rev-vdW-DF2 run on PtPdSe₃S in #4, +3% uniaxial strain along [010], other dimensions held finished: E_strain = 8.584 meV atom⁻¹, longitudinal stress in uniaxial tension (+) or compression (−) = 4.250 GPa
PBE run on Pb6S3SeTe2 in C2/m, +0.8% uniaxial strain along [100] finished: E_strain = 0.278 meV atom⁻¹, longitudinal stress in uniaxial tension (+) or compression (−) = 0.371 GPa
PBE run on Sc₅GaN₆ in #12, +4.5% shear strain between [001] and [010] finished: E_strain = 7.787 meV atom⁻¹, shear stress τ = 4.942 GPa
MACE-MPA-0 (machine-learned potential) run on BaPd₂PSb in #99, +2% biaxial strain in the (001) plane finished: E_strain = 3.100 meV atom⁻¹, average in-plane normal stress (+ tensile, − compressive) = 1.099 GPa
PBE run on CdZnPt₂F₁₂ in #2, -4.5% biaxial strain in the (001) plane, other dimensions held finished: E_strain = 16.29 meV atom⁻¹, average in-plane normal stress (+ tensile, − compressive) = -4.207 GPa
SevenNet-l3i5 (machine-learned potential) run on ordered Ta₀.₅Nb₀.₅ in #65, +1.5% shear strain between [010] and [001] finished: E_strain = 0.446 meV atom⁻¹, shear stress τ = 0.515 GPa
PBE run on SrPbTi₂O₆ in #121, +1% uniaxial strain along [001] finished: E_strain = 0.781 meV atom⁻¹, longitudinal stress in uniaxial tension (+) or compression (−) = 2.056 GPa
PET-OMat-S (machine-learned potential) run on La₂FeCoSi₂ in #115, -0.75% biaxial strain in the (001) plane finished: E_strain = 1.552 meV atom⁻¹, average in-plane normal stress (+ tensile, − compressive) = -1.697 GPa
PET-MAD-S 1.6 (machine-learned potential) run on rock-salt strontium monosulfide in #225, +3.6% biaxial strain in the (110) plane finished: E_strain = 22.27 meV atom⁻¹, average in-plane normal stress (+ tensile, − compressive) = 3.457 GPa
PET-OMAD-S (machine-learned potential) run on TaNO in C2/m, +2% biaxial strain in the (001) plane finished: E_strain = 15.70 meV atom⁻¹, average in-plane normal stress (+ tensile, − compressive) = 9.157 GPa
rSCAN run on 3C-carborundum in #216, +1% biaxial strain in the (111) plane finished: E_strain = 3.858 meV atom⁻¹, average in-plane normal stress (+ tensile, − compressive) = 5.964 GPa
PET-OMat-S (machine-learned potential) run on TiCoCuAl in #99, +1.6% biaxial strain in the (001) plane finished: E_strain = 2.341 meV atom⁻¹, average in-plane normal stress (+ tensile, − compressive) = 1.691 GPa
MACE-MPA-0 (machine-learned potential) run on W3MoB8 in P3m1, +0.8% uniaxial strain along [0001] finished: E_strain = 0.898 meV atom⁻¹, longitudinal stress in uniaxial tension (+) or compression (−) = 3.849 GPa
PBE+D3(BJ) run on kochkarite (PbBi₄Te₇), +0.75% biaxial strain in the (0001) plane finished: E_strain = 0.697 meV atom⁻¹, average in-plane normal stress (+ tensile, − compressive) = 0.465 GPa
rSCAN run on ordered Sn₀.₂Si₀.₃Ge₀.₅ in #119, -1.2% biaxial strain in the (001) plane (remark: doubtful) finished: E_strain = 2.912 meV atom⁻¹
AM05 run on CsCl-type MgPd in #221, +2% uniaxial strain along [001] (remark: doubtful) finished: E_strain = -1.120 meV atom⁻¹
MACE-MPA-0 (machine-learned potential) run on ScNbGe2 in Pmn21, -0.75% biaxial strain in the (100) plane finished: E_strain = 1.316 meV atom⁻¹, average in-plane normal stress (+ tensile, − compressive) = -1.598 GPa
SevenNet-0 (machine-learned potential) run on InBP₂ in #115, +3% biaxial strain in the (001) plane finished: E_strain = 5.148 meV atom⁻¹, average in-plane normal stress (+ tensile, − compressive) = 1.922 GPa
PBEsol run on CdZn3S3Se in Pm, +1.5% biaxial strain in the (001) plane, other dimensions held finished: E_strain = 4.177 meV atom⁻¹, average in-plane normal stress (+ tensile, − compressive) = 2.276 GPa
non-SCC DFTB (tight binding) run on orthorhombic tridymite (silicon(IV) oxide) in #20, +1% biaxial strain in the (001) plane finished: E_strain = 0.649 meV atom⁻¹, average in-plane normal stress (+ tensile, − compressive) = 0.749 GPa
PET-OMat-S (machine-learned potential) run on AuAg₃ in #59, +2.4% uniaxial strain along [010], other dimensions held finished: E_strain = 4.284 meV atom⁻¹, longitudinal stress in uniaxial tension (+) or compression (−) = 3.081 GPa
PET-OMAD-S (machine-learned potential) run on Nb3Au in Pm-3n, -1% uniaxial strain along [111] finished: E_strain = 0.497 meV atom⁻¹, longitudinal stress in uniaxial tension (+) or compression (−) = -0.995 GPa
PET-OMat-S (machine-learned potential) run on vanadium trichloride, nanosheet, +4.5% biaxial strain in its plane finished: E_strain = 18.96 meV atom⁻¹, average in-plane stress (tensile positive) = 1.598 N/m
PBE run on xenotime-type scandium(III) phosphate, -1% biaxial strain in the (001) plane finished: E_strain = 1.843 meV atom⁻¹, average in-plane normal stress (+ tensile, − compressive) = -2.397 GPa